Compound  Space group  Case  Theory  Remark  Result
Ta$_2$O$_5$ (tantalum pentoxide)  Pmmn  tantalum-site antimony, 6.25% Sb  hybrid DFT (HSE06)  -  lattice constant a 3.838 Å; lattice constant b 12.99 Å; lattice constant c 3.856 Å; mean distance from the doped site to its 6 nearest neighbours 1.975 Å; change in volume per atom -0.244 %
Fe$_5$Co$_3$PtNi  P4mm  -  DFT (PBEsol)  -  lowest optical phonon at the zone centre (negative if imaginary) 64.22 cm⁻¹
Ti$_3$Ru  P4/mmm  -  r²SCAN+SOC  -  density of states within about 0.2 eV of the Fermi level 1.189 states/eV per atom; mean Fermi velocity 2.845 10⁵ m/s
rutile-type iridium oxide  -  iridium-site scandium, 1 in 8  LAK  -  density of states within about 0.4 eV of the Fermi level 0.464 states/eV per atom
MgCd$_3$Zn$_2$Te$_3$Se$_3$  Cm  -  MACE-MPA-0 (machine-learned potential)  -  bulk modulus 40 GPa
K$_2$CN$_2$ (potassium cyanamide)  C2/m  (100) surface plane, 10.9 Å film  PET-MAD-S 1.6 (machine-learned potential)  -  surface energy 0.53 J/m²
RbFeS$_2$  C2/c  -  DFT (PBEsol)  -  formation energy -0.79 eV per atom
HfZr$_5$Ru$_4$(110)  P4/mmm  9.1 Å film  r²SCAN+SOC  -  computed band gap 0.00 eV
CdHg$_3$ZnTe$_5$(100)  Imm2  6.8 Å film  hybrid DFT (HSE06)  -  computed band gap 1.53 eV
EuSnF$_7$  P2$_1$  -  SOGGA  -  largest spin moment on one atom 5.915 μB
beta′-molybdenum trioxide  P2$_1$/c  molybdenum-site zinc (site 2 of 2), 1 in 8  DFT (PBEsol)  -  computed gap between filled and empty levels 0.000 eV
ZnAlPS  R3m  (11-20) surface, 9.6 Å film  mTASK  -  ionization potential 6.10 eV
SrBiO$_2$Br(010)  P2$_1$/m  10.6 Å film  SevenNet-0 (machine-learned potential)  -  surface energy 0.41 J/m²
Pd$_2$F$_5$  P-1  fluorine-site chlorine (site 2 of 3), 1 in 20  hybrid DFT (HSE06)  doubtful: it includes the strain energy of another functional's geometry  substitution energy 0.87 eV
Ag$_3$AuGa$_3$  Amm2  -  DFT (r2SCAN)  -  density 10.04 g/cm³; mean distance to the nearest neighbour 2.844 Å; lattice constant a 4.026 Å; lattice constant b 4.154 Å; lattice constant c 28.87 Å; mean distance from Ag to its 12 nearest neighbours 2.903 Å
Cu$_6$TaNbSe$_8$  I-4m2  -  DD-r²SCANH  -  computed widest gap near the Fermi level 2.514 eV; computed gap between filled and empty levels 2.514 eV
Mg5Sc3  Cmmm  Ta substituting for Sc (14-fold site), 1 in 12  DFT (PBEsol)  -  substitution energy 1.67 eV
TiNiCuAl(110)  F-43m  8.3 Å film  DFT (PBEsol)  -  surface energy 2.08 J/m²
gamma′-gallium selenide  R-3m  isolated sheet, 1 layer  r²SCAN+D3(BJ)  -  cleavage energy 0.26 J/m²
MnFe$_3$Co  Cm  -  DFT (PBEsol)  -  lattice constant a 11.51 Å; lattice constant b 3.947 Å; lattice constant c 2.406 Å; density 8.638 g/cm³; mean distance to the nearest neighbour 2.406 Å; β of the conventional cell 98.19 °
VMo2TaS8  Pmm2  Nb substituting for Mo (site 2 of 2), 1 in 4  r²SCAN+rVV10  -  substitution energy -0.55 eV
Cd$_2$Zn$_3$STe$_4$(11-20)  R3m  4.3 Å film  r²SCAN+rVV10  -  computed smallest direct gap 2.718 eV
Ti$_3$FeAl$_3$Si$_2$  P31m  -  LAK  -  density of states within about 0.4 eV of the Fermi level 0.660 states/eV per atom
LuCuO3  Pnma  -  MACE-MPA-0 (machine-learned potential)  -  formation energy -2.22 eV per atom
NbPd14Ag  P4/mmm  neutral Nb-on-Pd antisite (site 5 of 5), 32-atom cell  DFT-LDA  -  density of states within about 0.4 eV of the Fermi level 0.875 states/eV per atom
Tl$_4$InBr$_5$(100)  I4/m  10.3 Å film  HSE12s+SOC  -  computed smallest direct gap 2.855 eV
HfVO$_4$(010)  P2/c  10.2 Å film  hybrid DFT (HSE06)  -  mean distance to the nearest neighbour 1.865 Å; distance between the film's outermost nuclei 9.502 Å; shortest distance between two atoms 1.763 Å
hexagonal zinc indium sulfide  P6$_3$mc  isolated sheet, 2 layers  rev-vdW-DF2  -  cleavage energy 0.57 J/m²
SrSnO$_3$ (strontium stannate)  Imma  tin-site germanium, 1 in 6  SG4  -  substitution energy 0.22 eV
face-centered cubic palladium  -  -  HISS  -  density of states within about 0.4 eV of the Fermi level 1.338 states/eV per atom
HfZrSn$_2$S$_8$  -  slab cut parallel to the (100) plane, about 12 Å thick, with Se for the outermost S  DFT (PBEsol)  -  ionization potential 5.69 eV
Pt2ZnGa2  P4/mbm  (100) surface, 13.9 Å film  optPBE-vdW  doubtful: it includes the strain energy of another functional's geometry  surface energy 1.29 J/m²